strontium sulfate in P6422; r²SCAN; hole effective mass m_h* in the (001) plane: 7.8 m_e; hole effective mass along the c axis: 5.2 m_e